Computed values

| Crystal | System | Theory | Remark | Result |
|---|---|---|---|---|
| fluorinated α-Al2O3(0001), with 15.3 F per nm² | ligand transfer F* + Si(CH3)3(OCH3) → OCH3* + SiF(CH3)3, which hands OCH3 to a top Al atom (originally bonded to 3 O and 3 F), 1.37 nm² cell | r2SCAN+rVV10 | this method missed its lab check on barriers; a surface atom is also pulled from its site | intrinsic activation energy (relative to the adsorbed reactant) 2.55 eV; transition-state energy relative to the separated reactants 2.13 eV; reverse activation energy from the adsorbed products 0.72 eV |
| SiO2 (amorphous, F coverage 4.1 nm⁻²) | etch step (*O)SiF3 + H2O(g) → *OH + SiF3(OH)(g) (H2O breaking the last Si-O back bond; once the site has reacted with 2 HF), reacting Si initially has nearest neighbors F at 1.56, 1.57 and 1.57 Å and O at 1.60 Å and loses its bond to the one at 1.60 Å, 1.45 nm² cell | HSE06-D3(BJ)//r2SCAN+rVV10 with a CCSD(T) cluster correction | r2SCAN+rVV10 missed its lab check on barriers; one patch of a glass that a learned potential made; one site of one small amorphous model; the surface is metastable, as it has a lower form | energy barrier from the adsorbed reactants to the transition state 1.41 eV; transition-state energy relative to the separated reactants 0.86 eV; reverse activation energy relative to the adsorbed products 1.07 eV |
| non-crystalline La2Si2O7 | reaction Si-O + HF → Si-F + H-O of one molecule with one Si-O bond, attack at the Si of one SiO4 unit, 1.66 Å bond taken as typical, leaving O shared by 2 Si with a bridging angle of 118° | r2SCAN+rVV10 | barely checked against measurements; a learned potential made the glass; other bonds change too; probably about 0.2 eV too low, to judge by coupled cluster on molecules; the search is unsure in glasses with a metal; the highest of 2 saddles; includes the molecule's move from another atom, where it may react more easily; the attacked bond doesn't fully break | activation energy E_a from the lowest-energy pre-reaction state at the bond 0.53 eV |
| fluorinated rutile SnO2(110), with 9.3 F per nm² | ligand transfer F* + Hhfac → hfac* + HF, which hands hfac to a top Sn atom (originally bonded to 5 O and 1 F), 1.29 nm² cell | r2SCAN+rVV10 | this method missed its lab check on barriers; a lower path may exist; sensitive to the slab's thickness | intrinsic activation energy (relative to the adsorbed reactant) 0.95 eV; transition-state energy relative to the separated reactants 0.25 eV; reverse activation energy from the adsorbed products 0.25 eV |
| Si3N4(0001) (β phase) covered by NH2 at 6.0 per nm² and NH at 6.0 per nm² | etch step (*N)2(*NH)Si(NH2) + HI(g) → (*N)2(*NH)SiI + NH3(g) (HI replacing NH2), A = 1.50 nm² per surface cell | ωB97M-V//r2SCAN+rVV10 with a CCSD(T) cluster correction | r2SCAN+rVV10 missed its lab check on barriers; a higher saddle may lie on the way; the saddle covers only a later part of the step; the saddle may be that of another motion | intrinsic activation energy (relative to the adsorbed reactant) 2.02 eV |
| otherwise clean InP(110) surface | reaction AsH2* → AsH* + H* (decomposition of an adsorbed fragment; the group's H moves to a surface P atom that is three or more bonds from its site) at two bonded surface atoms (In-AsH2 and P-H), lateral cell area of 1.47 nm² | rev-vdW-DF2//r2SCAN+rVV10 | r2SCAN+rVV10 missed its lab check on barriers | energy barrier 1.08 eV; reverse barrier 0.58 eV |
| Mo(110) with 8.0 F per nm² on its terrace | etch step *MoF5 + *F → MoF6(g) (the Mo is an adatom, and takes F from the terrace), 1.12 nm² cell | rev-vdW-DF2//r2SCAN+rVV10 | not checked against measurements; a higher saddle may lie on the way; a lower path may exist; the saddle may be that of another motion | reaction barrier 1.16 eV; overall barrier including desorption (largest rise from any state to a later one) 3.82 eV |
| Si0.5Ge0.5(100)-(2×1) slab with every dimer atom bonded to a single Cl | etch step Cl2(g) → 2 Cl (together on the site's own Si), with the surface's Ge-Si (the named bond) and Si-Cl parted, and Ge-Cl formed (the first reaction of Cl2 near the Si-Ge back bond of (*Ge)(*Si)SiCl2; once the site has reacted with 1 Cl2), A = 1.22 nm² per surface cell | HSE06-D3(BJ)//r2SCAN+rVV10 with a ωB97M-V cluster correction | r2SCAN+rVV10 missed its lab check on barriers; a higher saddle may lie on the way; another bond may react more easily; includes the strain of a crowded layer; one random arrangement of the alloy | intrinsic activation energy (relative to the adsorbed reactant) 1.18 eV; transition-state energy relative to the separated reactants 0.97 eV; reverse barrier 3.30 eV; overall activation barrier (maximum energy increase from any state to a subsequent one) 1.18 eV |